- α-cristobalite SiO2(101) slab terminated by 4.9 single Si–OH groups per nm² of surface, etch step (*O)3Si(SH) + HF(g) + H2O(g) → (*O)2SiF(SH) + *OH + H2O(g) (HF breaking the Si-O back bond, with H2O as the proton's relay), simulation box with 1.63 nm² in-plane area: rev-vdW-DF2//r2SCAN+rVV10 (remark: not checked against measurements) pre-reaction coadsorption energy of the two molecules (negative values indicate binding) -1.32 eV, net energy change from isolated reactants to isolated products 0.57 eV, ΔE_rxn (separated reactants → separated products, best site found) -0.38 eV, reaction energy before product desorption (relative to isolated reactants) 0.07 eV